| formula | space group | case | theory | vacuum work function [eV] |
|---|---|---|---|---|
| C2 Ti2 Zr1 | R-3m | (01-12) surface, top layer Ti, then C | r²SCAN | 2.75 |
| Bi1 O2 Pr2 | I4/mmm | (103) surface, top layer O, then Pr<sub>2</sub>Bi | r²SCAN | 3.55 |
| Sr4V3O10 | I4/mmm | (101) surface, ending in O over VO, O, VO, O and Sr | r²SCAN | 4.07 |
| Al4 Au1 Ca1 Ge2 | R-3m | (10-14) surface, top layer Al, then Al and Ge | r²SCAN | 4.05 |